Computed values

At the PBEsol ΔSCF on r²SCAN+rVV10 geometries level, a surface Ir atom (bonded to 9 Ir, and to Cl and Mo of the adsorbate; 0.1 Å above the adsorbate-free surface's top heavy atom) beside the adsorbed product of the step MoCl5 → MoCl4* + Cl* on adsorbate-free Ir(111) (coverage 0.98 per nm²) (remark: its lab check passed, but had no case like this; the product may have lower forms) shows an Ir 4f7/2 core-level binding energy relative to EF (calibrated against one experimental peak) of 60.50 eV and a ΔBE(Ir 4f7/2) vs. the substrate peak of -0.30 eV.